Calculated properties

With DFT (r2SCAN), we obtain for orthorhombic Ir5WV2 (space group Pbam) a first-neighbor distance r(V–Ir) of 2.67 Å and a first-neighbor distance r(W–Ir) of 2.70 Å.